RPBE//r²SCAN+rVV10 run on OH-terminated α-cristobalite SiO₂(101), 4.9 single SiOH/nm², reaction O-SiMe3* + InMe3 → O-InMe2* + SiMe4 (inhibitor's displacement; following O-H* + SiMe3(NMe2) → O-SiMe3* + HNMe2; the grafted Si is bonded to one O of the surface), 1.63 nm² simulation cell (remark: not checked against measurements) finished: forward reaction barrier from the adsorbed state = 2.25 eV, energy of the transition state above the separated reactants = 2.39 eV, reverse activation barrier measured from the adsorbed final state = 2.15 eV, overall energy barrier including desorption (largest rise from any state to a later one) = 2.39 eV
ωB97M-V//r²SCAN+rVV10 run on stepped Si(001)-2x1:H surface, SB steps, rebonded edge structure, reaction SiH4(g) + H* → SiH3* + H2(g) (exchange with a surface group; the molecule's Si atom gives one of its own H atoms to the leaving group, and takes the surface's) at a surface Si atom that is rebonded to a step, 4.73 nm² simulation cell (remark: not checked against measurements) finished: forward reaction barrier from the adsorbed state = 2.42 eV, energy of the transition state above the separated reactants = 2.16 eV, reverse activation barrier measured from the adsorbed final state = 2.31 eV, overall energy barrier including desorption (largest rise from any state to a later one) = 2.42 eV
RPBE//r²SCAN+rVV10 run on Si(001)-(2×1):H, reaction SnCl2(g) + H* → SnHCl2* (insertion in a surface bond) at a surface Ge atom next to Ge, computational cell spanning 2.36 nm^2 (remark: not checked against measurements) finished: barrier height ΔE‡ referenced to the adsorbed reactant state = 1.24 eV, ΔETS (vs. separated reactants) = 1.54 eV, activation barrier for the reverse reaction = 1.45 eV, overall barrier height, max(Ej − Ei) over all states i and later states j = 1.54 eV
r²SCAN+rVV10 run on a-Si₃N₄, reaction Si-N + NH3 → Si-NH2 + H-N of one molecule with one Si-N bond, averaged over 3 representative bonds (remark: barely checked against measurements; a learned potential made the glass; probably about 0.2 eV too low, to judge by coupled cluster on molecules; many such bonds gave no path; at some sites the attacked bond doesn't fully break; at some sites a higher saddle may lie on the way; at some sites it includes the molecule's move from another atom, where it may react more easily; at some sites the molecule is no longer intact at the start) finished: reaction barrier measured from the molecule's most stable state beside the bond = 1.10 eV